DFT results

Cu4Se3Tl (space group P4/mmm, no. 123), (100) surface plane, terminated by half a layer of Cu2Se2 over TlCu2Se | r2SCAN | surface energy σ 0.34 J/m2
Ba(BF4)3 (space group P63/m), (10-11) surface, ending in half a plane of F over half a plane of F, F (out of BF), B (out of BF), half a plane of F, B, half a plane of F and 3 F | r2SCAN (remark: The work function lies outside the usual range, so it may be wrong) | surface energy σ 0.10 J/m2